Computed values

| formula | symmetry | case | functional | remark | result |
|---|---|---|---|---|---|
| an O vacancy with added H near the interface of amorphous Al2O3 on bixbyite In2O3(001) | - | 1.9 Å into the amorphous Al2O3 from interface 1 | HISS | one site in one model; one charge is only metastable; the passivant doesn't stay bonded at the defect; includes a wider rearrangement of the stack; its depth differs with its charge; the same calculation in HSE06 missed its lab check | transition level above valence band of bixbyite In2O3 (+3/+1) 4.41 eV |
| amorphous SiO2 surface with Si-CH3 species at an areal density of 4.1 nm⁻² | - | Cl atom (bonded to Si of the surface) of reacted atomic Cl (bonded to the surface, from which CH3 came loose), at a coverage of 0.69/nm² | PBEsol ΔSCF on r2SCAN+rVV10 geometries | not checked against measurements; one small patch, and a learned potential made the glass; other products may be lower | core-level Cl 2p3/2 binding-energy shift (relative to Cl bonded to H in gaseous HCl) -2.46 eV |
| gas-phase reaction PEt2 → PEt + Et | - | - | a collision-limit estimate on r2SCAN-D4//PBE0-D3(BJ) | not checked against measurements | log10 of an upper bound on the high-pressure rate constant in s⁻¹ (200 °C) -8.4; log10 of an upper bound on the high-pressure rate constant in s⁻¹ (300 °C) -3.4; log10 of an upper bound on the high-pressure rate constant in s⁻¹ (400 °C) 0.1 |
| interstitial F in amorphous In-Ga-Zn oxide (In:Ga:Zn = 1:1:4) | - | at a site where it rests at charge -1 as a fluoride ion, with F bonded to Zn at 2.04 Å, Zn at 2.26 Å, Zn at 2.43 Å, In at 2.50 Å, Fermi level at the conduction band minimum, against ½F2 | HSE06 (relaxed in HSE06) | a learned potential made the glass; not checked against measurements; one site in one model | formation energy (charge -1) -3.34 eV |
| 3C-SiC (space group F-43m) doped with 3.0×10²¹ cm⁻³ Bi occupying 6.25% of the C sites | - | regularly spaced neutral dopants, constrained to the pristine r2SCAN cell, no SO coupling | LAK on r2SCAN geometries | not checked against measurements | spectral weight kept by the unfolded band (at the Fermi surface) 58 %; share of the band on Bi (at the Fermi surface) 10 %; share of the band on the replaced atom before doping (at the Fermi surface) 1.4 % |
| interstitial O in amorphous Ga-Zn-O with an Ga/Zn atomic ratio of 1/5 | - | at a site where it rests at charge 0 as a peroxide ion, with O bonded to Zn at 1.97 Å, Zn at 2.26 Å, Zn at 2.31 Å, Zn at 2.35 Å, and O bonded to Zn at 2.01 Å, Zn at 2.16 Å | HSE | a learned potential made the glass; not checked against measurements, and a related check on crystals missed; the RPA puts such levels lower in energy; one site in one model | transition level below conduction band (0/-2) 1.02 eV |
| ZnInGaO4 | R3m | Sc on Ga's site, ordered model, neutral, 1e20 defects/cm³ | r2SCAN + T-matrix and Boltzmann transport | this method missed its lab check; the real, disordered material conducts heat much less well | mean phonon-defect scattering rate (0.5 THz) 0.0020 ns⁻¹; mean phonon-defect scattering rate (1 THz) 0.031 ns⁻¹; mean phonon-defect scattering rate (1.5 THz) 0.16 ns⁻¹; mean phonon-defect scattering rate (2 THz) 0.59 ns⁻¹; mean phonon-defect scattering rate (3 THz) 10 ns⁻¹; mean phonon-defect scattering rate (4 THz) 5.4 ns⁻¹ |
| anatase TiO2 with 1 Ta for Ti and 1 N for O in 8 formula units | - | lowest arrangement found, stress-free, space group Cm, the ideal anatase cell's axes a ≤ b | PBEsol on r2SCAN+rVV10 geometries | not checked against measurements | mean Born effective charge of O along a -3.38 e; mean Born effective charge of O along b -3.15 e; mean Born effective charge of O along c -2.86 e; mean Born effective charge of N along a -1.11 e; mean Born effective charge of N along b -7.05 e; mean Born effective charge of N along c -3.43 e |
| CH3Cl adsorbed on Si-terminated PtSi(011) (axes b < a < c) | - | - | optB88-vdW//rev-vdW-DF2 | the same calculation in rev-vdW-DF2 missed its lab check on binding energies | harmonic free energy of adsorption at 10 Pa (200 °C) 0.68 eV; harmonic free energy of adsorption at 10 Pa (300 °C) 0.89 eV; harmonic free energy of adsorption at 10 Pa (400 °C) 1.09 eV |
| Gd–Ge co-doped polar o-phase Hf0.5Zr0.5O2 (Pca2_1) with Gd on 12.5% and Ge on 6.25% of cation sites, compensated by vacancies on 3.12% of O sites | - | fully relaxed, single Hf13Zr13Gd4Ge2O62 SQS | HSE | not checked against measurements; 4f levels left out | calculated band gap (counting any defect levels) 5.31 eV |
| ZB InAs | - | tantalum replacing indium, in the q = +2 charge state | HSE | from a small supercell, whose images affect the defect strongly | on-site force constant of Ta (in any direction) 16.4 eV/Å² |
| van der Waals stack of 4 WSe2 layers ordered AbA, BcB, CaC, AbA from the bottom up | - | sites labeled bottom to top, uppercase for anions, carriers induced equally by top and bottom gates, Fermi-Dirac occupations at 300 K, frozen geometry | LDA | not checked against measurements; rough if the carriers fill a light pocket | Fermi level minus the valence band maximum with 3×10¹³ holes per cm² -71 meV; Fermi level minus the valence band maximum with 1×10¹³ holes per cm² -14 meV; Fermi level minus the valence band maximum with 0.3×10¹³ holes per cm² 27 meV; Fermi level minus the conduction band minimum with 0.3×10¹³ electrons per cm² -63 meV; Fermi level minus the conduction band minimum with 1×10¹³ electrons per cm² -29 meV; Fermi level minus the conduction band minimum with 3×10¹³ electrons per cm² 8 meV |
| gaseous WOCl4(PMe3) | - | name: tetrachlorooxo(trimethylphosphine)tungsten | ωB97M-V without VV10//ωB97X-D3(BJ) | - | dipole moment 6.36 D |
| Si0.5Ge0.5(100)-(2×1), with one H on each dimer atom, after adsorbing 19.6 O per nm² | - | removal of one surface atom as GeH(g), 1.23 nm² cell | rev-vdW-DF2//r2SCAN+rVV10 | not checked against measurements; a rebuilt layer, which a real surface needn't reach; an upper bound; one random arrangement of the alloy | removal energy (at the easiest site found, with any ligands taken from the surface) 2.11 eV |
| polar orthorhombic (Pca21) Hf0.5Zr0.5O2 | - | (011) film at +3% biaxial strain, one quasi-random Hf16Zr16O64 cell | r2SCAN+rVV10 | - | volume per cation site 34.77 Å³; mean polar displacement of the anions from their fluorite sites 0.252 Å; mean in-plane stress (positive if tensile) 9.6 GPa |
| SiF on O-precovered Mo(110) (10.7 O/nm²) | - | in-plane cell area 1.12 nm² | rev-vdW-DF2 | the layer has a lower arrangement that the search missed | net Bader charge on the adsorbate -0.14 e; work function change on adsorption 0.36 eV; highest harmonic wavenumber of the adsorbate 885 cm-1 |